Simulation summary

[r2SCAN+rVV10] C₉H₆Br₃F₆N₃O₄S₂ (space group P1̄): mean Bader atomic volume of fluorine = 15.3 Å³
[r2SCAN] UIrGe (space group Pnma): nearest-neighbour Ir–Ge distance = 2.55 Å, nearest-neighbour U–Ir distance = 2.89 Å